First-principles data

When RP-phase Ca3Zr2O7 (cell and ions fully relaxed at 0 GPa, Cmc2₁, Ruddlesden-Popper prototype axes ordered a ≤ b) is calculated with PBEsol, the a is 4.023 Å, the unit-cell dimension b is 4.023 Å, the lattice parameter c is 19.691 Å and the cell volume per formula unit is 159.29 Å3.